Q: What does r2SCAN give for the (0001) surface of Ba5V3O12F in P63/m (ending in half a plane of Ba over 3 O)?
A: The surface energy per unit area is 0.50 J m-2.

Task: estimate the r2SCAN result for a (010)-oriented NbRh2 surface in Cmmm, no. 65 (top layer Rh, then Nb).
Answer: surface energy per unit area 2.69 J m-2

Q: What does r2SCAN give for the (101) surface of L10 NiCu in P4/mmm (ending in NiCu over NiCu)?
A: The surface energy per unit area is 1.81 J m-2.

Q: What does r2SCAN+rVV10 give for a (100)-oriented K2AgBi surface in Cmcm, no. 63 (top layer K, then AgBi)?
A: The surface energy per unit area is 0.30 J m-2.

Task: estimate the r2SCAN result for the (110) surface of YCu2O4 in I41/a (ending in half a plane of Y over O).
Answer: surface energy per unit area 1.64 J m-2

Q: What does r2SCAN give for a (0001)-oriented Pt2Si3 surface in P63/mmc, no. 194 (top layer Si, then Pt)?
A: The surface energy per unit area is 1.29 J m-2.

Q: What does r2SCAN give for a (111)-oriented antiperovskite Mn3RhN surface in Pm-3m, no. 221 (top layer a half-occupied layer of N, then Mn3Rh)?
A: The surface energy per unit area is 1.91 J m-2.

Q: What does r2SCAN+U give for a (010)-oriented BaVAs2O8 surface in P21/c, no. 14 (top layer O, then O, As and O)?
A: The surface energy per unit area is 0.81 J m-2.

Task: estimate the r2SCAN result for the (111) surface of beta-SbO2 in C2/c (ending in O over O, O and SbO).
Answer: surface energy per unit area 0.87 J m-2

Task: estimate the r2SCAN result for a (001)-oriented Sr5W3O14 surface in Cc, no. 9 (top layer Sr, then Sr and O).
Answer: surface energy per unit area 1.24 J m-2

Q: What does r2SCAN give for a (103)-oriented La2MgO4 surface in I4/mmm, no. 139 (top layer a half-occupied layer of O, then O and La)?
A: The surface energy per unit area is 1.17 J m-2.

Task: estimate the r2SCAN+rVV10 result for a (100)-oriented C4H5CdN2O4P surface in P21/c, no. 14 (top layer H (out of CHN), then CN (out of CHN) and C2H2).
Answer: surface energy per unit area 0.13 J m-2